Simulation summary

Ba<sub>3</sub>N in P6<sub>3</sub>/mcm, #193
functional: r2SCAN+rVV10
theoretical density: 3.95 g/cc
E<sub>compound</sub> − E<sub>competing</sub> phases: -5 meV per atom
cohesive energy (E<sub>coh</sub>): 3.35 eV atom⁻¹
N(E<sub>F</sub>): 0.68 per eV per atom

BiInS in C2/m, (100) surface
functional: r2SCAN+rVV10
ionization potential (IP): 4.90 eV

yttrium sulfide (Y<sub>2</sub>S<sub>3</sub>) in Immm, #71
functional: r2SCAN
net magnetic moment μ: 0.00 μB per atom

diamond-cubic germanium
functional: Boltzmann equation in r2SCAN
coherence fraction κ<sub>C</sub>/(κ<sub>P</sub> + κ<sub>C</sub>) at 300 K from r2SCAN BTE calculations: 0.51 %
κ<sub>L</sub>,max/κ<sub>L</sub>,min at 300 K (r2SCAN, BTE): 1.00
minimum over directions of the lattice thermal conductivity κ<sub>l</sub> at 300 K from r2SCAN Boltzmann transport: 62.39 W/(m·K)
r2SCAN BTE mode-averaged phonon linewidth normalized by frequency at 300 K: 0.42 %
avg. lattice thermal conductivity (LTC) at 300 K with the r2SCAN meta-GGA: 62.39 W/(m·K)
experiment: thermal conductivity = 63 W/(m K) (fcc, 293 K)

ScPt<sub>3</sub>B in P4/nmm, #129
functional: r2SCAN
ΔE<sub>f</sub>: -0.85 eV atom⁻¹

Sr2Pd3O8 in R-3m
functional: r2SCAN
highest principal lattice thermal conductivity (LTC) at 300 K from an r2SCAN phonon BTE calculation: 21.18 W/(m·K)

Zr<sub>7</sub>Ti<sub>2</sub>O<sub>9</sub> in P-62m, #189
functional: r2SCAN+U, with independent particles
film k at 365 nm: 2.50
film refractive index at 365 nm: 2.15

Ba3Au2Al2O5 in I213
functional: r2SCAN
V/N: 19.7 Å³ per atom

SiC3 in F-43m
functional: r2SCAN
bulk elastic modulus: 145 GPa

Ni3Ge in I4/mmm
functional: r2SCAN
modulus of rigidity (G): 73 GPa
elastic modulus (E): 198 GPa

Sn2TaSe2 in P63/mmc
functional: r2SCAN
width of the hyperbolic energy window: 0.00 eV
CIE 1976 a,b chroma: 8
CIE L*: 79
red–green coordinate a*: 7
b* component in CIE L*a*b* color space: 5
minimum plasma energy over polarizations: 2.36 eV

Rb3Au3Zn4 in P-3m1, spin-orbit: if heavy
functional: the bands' velocities (r2SCAN, with PBEsol's spin-orbit correction)
bare plasma frequency from the r2SCAN functional, after any correction for spin-orbit effects: 4.31 eV

TlSn2Br5 in I4/mcm
functional: r2SCAN+rVV10
minimum directional electron effective mass: 0.31 m0
electron density-of-states effective mass: 1.23 m0
splitting between the lowest and next conduction bands at the conduction band minimum: 0.78 eV
smallest splitting between the lowest and next conduction bands near the conduction band minimum: 0.45 eV
absolute CBM offset between spin channels: 0.00 eV
hole effective mass in the lightest direction: 1.48 m0

NaDyF4 in P1
functional: r2SCAN
ΔE<sub>f</sub>: -4.05 eV atom⁻¹

Ti<sub>5</sub>ON<sub>4</sub> in R-3m, #166, spin-orbit: if heavy
functional: linear response in r2SCAN
total EPC strength: 1.29

CsCdSb in P4/nmm, #129
functional: r2SCAN
modulus of rigidity (G): 9 GPa
elastic modulus (E): 24 GPa

Ge<sub>3</sub>Se<sub>4</sub> in R-3m, #166
functional: r2SCAN+D3
V/N: 22.0 Å³ per atom

Li<sub>2</sub>AuPO<sub>4</sub> in Pmn2<sub>1</sub>, #31
functional: G₀W₀@r2SCAN
onset energy of fast electron-initiated impact ionization (G0W0): 11.4 eV
one-shot GW band gap adopted for the impact-ionization rate calculation: 4.91 eV
G0W0 onset of fast hole-initiated impact ionisation: 9.4 eV
hot-electron lifetime 15 eV above the conduction band edge (G0W0): 2.48 fs

CaLaSn2SiP3S12 in P1
functional: SCAN
theoretical density: 3.31 g/cc

2H-WTe2 in P63/mmc
functional: r2SCAN+rVV10
bulk elastic modulus: 41 GPa

SrGe<sub>8</sub> in P-3m1, #164
functional: HSE06
ΔE<sub>f</sub>: -0.14 eV atom⁻¹

In<sub>3</sub>Se<sub>4</sub> in Fd-3m, #227, spin-orbit: if heavy
functional: r2SCAN
ω<sub>log</sub> (r2SCAN, with any SOC correction): 8.3 meV
intrinsic London penetration depth from r²SCAN, with any correction for spin-orbit coupling: 80 nm
ξ<sub>clean</sub> (r²SCAN, incl. spin-orbit coupling correction, if any): 84 nm
spread of the SC gap Δ(k) over the FS (r2SCAN, incl. any SOC correction): 20 %
λ⟨ω²⟩ (r2SCAN, with any SOC correction): 134 meV²

Ti2Ta2C3Cl2 in P-3m1, spin-orbit: if heavy
functional: Eliashberg theory (on r2SCAN's linear response, with PBEsol's spin-orbit correction)
isotropic Eliashberg T<sub>c</sub> (r2SCAN, SOC-corrected where applicable): 7.2 K
superconducting transition temperature from anisotropic Eliashberg theory in r2SCAN, including any correction for spin-orbit coupling: 7.8 K
λ<sub>ep</sub> (r2SCAN, with any SOC correction): 0.75
ω<sub>log</sub> (r2SCAN, with any SOC correction): 22.0 meV
Sommerfeld coefficient γ (r2SCAN, SOC-corrected where applicable): 15.60 mJ/(mol K²)
intrinsic London penetration depth from r²SCAN, with any correction for spin-orbit coupling: 68 nm

Y7ZrW4N16 in Pm, (010) surface
functional: r2SCAN
surface energy per unit area: 1.41 J m⁻²

Mg<sub>2</sub>AgAl in Fm-3m, #225
functional: r2SCAN
net magnetic moment μ: 0.00 μB per atom

Zr<sub>3</sub>C<sub>2</sub>Cl<sub>2</sub> in P6<sub>3</sub>/mmc, #194
functional: r2SCAN
theoretical density: 5.06 g/cc
E<sub>compound</sub> − E<sub>competing</sub> phases: -10 meV per atom
cohesive energy (E<sub>coh</sub>): 6.51 eV atom⁻¹
N(E<sub>F</sub>): 0.07 per eV per atom

LiBe<sub>2</sub>AlS<sub>4</sub> in Pna2<sub>1</sub>, #33
functional: evGW0
calculated E<sub>g</sub>: 5.88 eV

LaLu(BO<sub>3</sub>)<sub>2</sub> in P-1, #2
functional: r2SCAN
modulus of rigidity (G): 50 GPa
elastic modulus (E): 128 GPa

AgAuZn<sub>2</sub> in P2<sub>1</sub>, #4
functional: r2SCAN
ΔE<sub>f</sub>: -0.14 eV atom⁻¹

MoReSi2 in P4mm, (110) surface
functional: r2SCAN
E<sub>vac</sub> − E<sub>F</sub>: 4.55 eV

Be<sub>4</sub>Si<sub>2</sub>C<sub>5</sub> in P-3m1, #164
functional: r2SCAN
logarithmic average phonon frequency ω<sub>log</sub>: 47.3 meV
r2SCAN London penetration depth λ<sub>L</sub> in the clean limit: 52 nm
clean-limit coherence length (r2SCAN): 53 nm
spread of SC gap Δ(k) over the FS, r2SCAN: 30 %
r2SCAN-calculated λ × mean-squared phonon energy: 2187 meV²

GeWO<sub>5</sub> in P-1, #2
functional: r2SCANh
high-frequency dielectric constant ε<sub>∞</sub>: 4.63
min ω<sub>opt</sub>(Γ): 118 cm⁻¹
ω<sub>max</sub>(Γ) with LO–TO splitting: 1022 cm⁻¹